{"compound": "Ga2CoSe4", "space_group": "#164", "method": "r2SCAN+rVV10", "L*": 61, "a*": -3, "CIELAB b*": 1, "CIELAB chroma C*": 3}
{"compound": "BiAg8Se6", "space_group": "#148", "method": "r2SCAN meta-GGA", "L*": 68, "a*": 0.00, "CIELAB b*": -4, "CIELAB chroma C*": 4}